Calculated properties

Ba(IO3)2 [#15] was studied in r²SCAN, where its mean atomic volume equals 18.7 A^3/atom. RhAu4 [#87] was studied in r²SCAN, where its mean atomic volume equals 16.7 A^3/atom. Na2FeSnS4 [#82] was studied in r2SCAN+rVV10, where its mean atomic volume equals 24.2 A^3/atom. Pd14PtZn [#123] was studied in r²SCAN, where its mean atomic volume equals 14.9 A^3/atom. Within r²SCAN, Ca2PtCu [Amm2] is found to have a mean atomic volume of 23.1 A^3/atom. Within r2SCAN+rVV10, TlAgTeBr6 [#149] is found to have a mean atomic volume of 34.4 A^3/atom. LaCuSi2 [#63] was studied in r²SCAN, where its mean atomic volume equals 18.7 A^3/atom. Within r²SCAN, ErPdSn [#189] is found to have a mean atomic volume of 21.2 A^3/atom.